First-principles data

r2SCAN gives SnCuPt4Ca2 in #139 (no spin) a V/N of 17.6 Å3/atom.

PBE gives Ir2Os3Hf4Sb4 in #215 a V/N of 20.1 Å3/atom.

PBEsol predicts that AgV3S6 in P31m has a V/N of 18.5 Å3/atom.

r²SCAN+rVV10 predicts that C4Cl6 in #148 has a V/N of 21.3 Å3/atom.

PBE gives Ni3InH in P63/mmc a V/N of 10.8 Å3/atom.

r2SCAN gives MoTaBa2O6 in #194 (no spin) a V/N of 13.8 Å3/atom.

r²SCANh gives LaThN2Cl in P3m1 a V/N of 20.9 Å3/atom.

r²SCAN+rVV10 gives SiBS4 in P1 a V/N of 23.8 Å3/atom.

PBE gives AgSe3S6 in C2 a V/N of 33.1 Å3/atom.

PBE predicts that LuCsO2 in #194 has a V/N of 18.1 Å3/atom.

r2SCAN predicts that Be2WC2 in #194 has a V/N of 8.1 Å3/atom.

PBE0 predicts that InLiK2F6 in #146 has a V/N of 16.3 Å3/atom.

r²SCAN+rVV10 gives AcBiO3 in P4/nmm a V/N of 17.6 Å3/atom.

r²SCAN+U predicts that NiMgO3 in #148 has a V/N of 9.3 Å3/atom.

r2SCAN gives Mo2CuO7 in #15 a V/N of 11.7 Å3/atom.

r²SCAN+rVV10 gives Al2Mg2S5 in #164 a V/N of 19.8 Å3/atom.